Computed values

KCeON in R3m, no. 160 / r²SCAN / magnitude of e²qQ/h at the N site: 0.773 MHz / highest ν_NQR(N): 0.580 MHz
BaCa2MgSi2O8 in P-3, no. 147 / r²SCAN / magnitude of e²qQ/h at the Ca site: 0.975 MHz / highest ν_NQR(Ca): 0.209 MHz / magnesium electric field gradient (Vzz): 0.153 ×10²¹ V/m² / Mg quadrupolar asymmetry parameter ηQ: 0.00 / magnitude of e²qQ/h at the Mg site: 0.736 MHz / highest ν_NQR(Mg): 0.221 MHz
Mn2Ru(CN)6 in P-31m, no. 162 / r²SCAN / magnitude of e²qQ/h at the N site: 2.40 MHz / highest ν_NQR(N): 1.80 MHz
Ba3Ni(CN)3 in P63/m / r²SCAN / magnitude of e²qQ/h at the N site: 2.35 MHz / highest ν_NQR(N): 2.21 MHz
C7H5ON in P-1, no. 2 / r2SCAN+rVV10 / magnitude of e²qQ/h at the N site: 3.40 MHz / highest ν_NQR(N): 2.73 MHz
Cs2BiBr5 in Pnma / r2SCAN+rVV10 / magnitude of e²qQ/h at the Bi site: 188 MHz / highest ν_NQR(Bi): 31.1 MHz
KBaNbSe4 in P21/m / r2SCAN+rVV10 / magnitude of e²qQ/h at the Ba site: 30.4 MHz / highest ν_NQR(Ba): 17.1 MHz / niobium electric field gradient (Vzz): -3.39 ×10²¹ V/m² / Nb quadrupolar asymmetry parameter ηQ: 0.52 / magnitude of e²qQ/h at the Nb site: 26.3 MHz / highest ν_NQR(Nb): 4.28 MHz
Sr2AcBiO6 in P21/c / r²SCAN / magnitude of e²qQ/h at the Bi site: 54.5 MHz / highest ν_NQR(Bi): 8.39 MHz / actinium electric field gradient (Vzz): -15.3 ×10²¹ V/m² / Ac quadrupolar asymmetry parameter ηQ: 0.94